DFT results

Crystal & Case & Theory & Mean length of the stretching bonds [Å] \\
\hline
OH-terminated α-cristobalite SiO$_{2}$(101) with 4.9 single Si-OH groups per nm² & band of the O-H stretch of hydrogen-bonded OH bonded to Si (the lower in wavenumber of 2 such; one mode per cell) at the reacting site before the step O-Ru(C5H5)(CO)2* + H2O → O-Ru(OH)(CO)2* + CpH (earlier: RuCpEt(CO)2 binds at O-H and loses Et as C2H6), lateral cell size 1.6 nm² & rev-vdW-DF2 & 0.993 \\